formula, space group, system, method, remark, result
3C-SiC, F-43m, "Mg-for-Si substitution, charge -2, defect conc. 1E20 cm-3, w/o free-carrier scattering", PBEsol (partly with r2SCAN force constants) + T-matrix and Boltzmann transport, the same calculation in r2SCAN missed its lab check on dopants that give free carriers; the defect's scattering is probably a little low, mean phonon relaxation rate due to defect scattering at 2 THz 0.080 ns⁻¹; mean phonon relaxation rate due to defect scattering at 3 THz 0.39 ns⁻¹; mean phonon relaxation rate due to defect scattering at 4 THz 1.4 ns⁻¹; mean phonon relaxation rate due to defect scattering at 6 THz 19 ns⁻¹; mean phonon relaxation rate due to defect scattering at 8 THz 100 ns⁻¹; mean phonon relaxation rate due to defect scattering at 12 THz 51 ns⁻¹
α-Al2O3, R-3c, "interstitial H, charge +1, no free-carrier scattering, 1e20 defects/cm³", r2SCAN + T-matrix and Boltzmann transport, this method missed its lab check on dopants that give free carriers; the defect's scattering is probably a little low, mean phonon relaxation rate due to defect scattering at 2 THz 0.16 ns⁻¹; mean phonon relaxation rate due to defect scattering at 3 THz 0.92 ns⁻¹; mean phonon relaxation rate due to defect scattering at 4 THz 3.6 ns⁻¹; mean phonon relaxation rate due to defect scattering at 6 THz 39 ns⁻¹; mean phonon relaxation rate due to defect scattering at 8 THz 60 ns⁻¹; mean phonon relaxation rate due to defect scattering at 12 THz 90 ns⁻¹
wurtzite AlN, -, "K-for-Al substitution, charge -2, defect conc. 1E20 cm-3, w/o free-carrier scattering", HSE06 (partly with r2SCAN force constants) + T-matrix and Boltzmann transport, the same calculation in r2SCAN missed its lab check on dopants that give free carriers; the defect's scattering is probably a little low, mean phonon relaxation rate due to defect scattering at 2 THz 2.1 ns⁻¹; mean phonon relaxation rate due to defect scattering at 3 THz 33 ns⁻¹; mean phonon relaxation rate due to defect scattering at 4 THz 410 ns⁻¹; mean phonon relaxation rate due to defect scattering at 6 THz 130 ns⁻¹; mean phonon relaxation rate due to defect scattering at 8 THz 120 ns⁻¹; mean phonon relaxation rate due to defect scattering at 12 THz 130 ns⁻¹
zinc-blende GeSi, F-43m, "Ca on Si's site, ordered model, neutral, Ca relaxed off the site, 1e20 defects/cm³", r2SCAN + T-matrix and Boltzmann transport, "this method missed its lab check; rough, as its electronic state depends on the k-points; the real, disordered material conducts heat much less well; rough, as an atom is too loosely held to be harmonic; sensitive to a small gap between the defect's levels", mean phonon relaxation rate due to defect scattering at 0.5 THz 0.098 ns⁻¹; mean phonon relaxation rate due to defect scattering at 1 THz 10 ns⁻¹; mean phonon relaxation rate due to defect scattering at 1.5 THz 16 ns⁻¹; mean phonon relaxation rate due to defect scattering at 2 THz 120 ns⁻¹; mean phonon relaxation rate due to defect scattering at 3 THz 140 ns⁻¹; mean phonon relaxation rate due to defect scattering at 4 THz 120 ns⁻¹
MgO, Fm-3m, "Mn on Mg's site, charge +2, 3 unpaired electrons, no free-carrier scattering, 1e20 defects/cm³", PBEsol (partly with r2SCAN force constants) + T-matrix and Boltzmann transport, the same calculation in r2SCAN missed its lab check on dopants that give free carriers; the defect's scattering is probably a little low; leaves out scattering by the defect's spin or reorientation, mean phonon relaxation rate due to defect scattering at 2 THz 0.25 ns⁻¹; mean phonon relaxation rate due to defect scattering at 3 THz 1.4 ns⁻¹; mean phonon relaxation rate due to defect scattering at 4 THz 6.3 ns⁻¹; mean phonon relaxation rate due to defect scattering at 6 THz 88 ns⁻¹; mean phonon relaxation rate due to defect scattering at 8 THz 95 ns⁻¹; mean phonon relaxation rate due to defect scattering at 12 THz 150 ns⁻¹
C, Fd-3m, "Au on C's site, neutral, 3 unpaired electrons, 1e20 defects/cm³", HSE06 (partly with r2SCAN force constants) + T-matrix and Boltzmann transport, "the same calculation in r2SCAN missed its lab check; leaves out scattering by the defect's spin or reorientation; from a small supercell, whose images affect the defect strongly", mean phonon relaxation rate due to defect scattering at 4 THz 250 ns⁻¹; mean phonon relaxation rate due to defect scattering at 6 THz 100 ns⁻¹; mean phonon relaxation rate due to defect scattering at 8 THz 42 ns⁻¹; mean phonon relaxation rate due to defect scattering at 12 THz 44 ns⁻¹; mean phonon relaxation rate due to defect scattering at 16 THz 93 ns⁻¹; mean phonon relaxation rate due to defect scattering at 24 THz 110 ns⁻¹
c-BN, -, "Si-for-N substitution, charge -1, defect conc. 1E20 cm-3, w/o free-carrier scattering", HSE06 (partly with r2SCAN force constants) + T-matrix and Boltzmann transport, the same calculation in r2SCAN missed its lab check on dopants that give free carriers; the defect's scattering is probably a little low, mean phonon relaxation rate due to defect scattering at 3 THz 0.074 ns⁻¹; mean phonon relaxation rate due to defect scattering at 4 THz 0.25 ns⁻¹; mean phonon relaxation rate due to defect scattering at 6 THz 1.5 ns⁻¹; mean phonon relaxation rate due to defect scattering at 8 THz 6.5 ns⁻¹; mean phonon relaxation rate due to defect scattering at 12 THz 150 ns⁻¹; mean phonon relaxation rate due to defect scattering at 16 THz 150 ns⁻¹
β-Ga2O3, C2/m, "Nb on Ga's site, octahedral Ga site, charge +2, no free-carrier scattering, 1e20 defects/cm³", r2SCAN + T-matrix and Boltzmann transport, this method missed its lab check on dopants that give free carriers; the defect's scattering is probably a little low, mean phonon relaxation rate due to defect scattering at 1.5 THz 3.6 ns⁻¹; mean phonon relaxation rate due to defect scattering at 2 THz 20 ns⁻¹; mean phonon relaxation rate due to defect scattering at 3 THz 120 ns⁻¹; mean phonon relaxation rate due to defect scattering at 4 THz 93 ns⁻¹; mean phonon relaxation rate due to defect scattering at 6 THz 78 ns⁻¹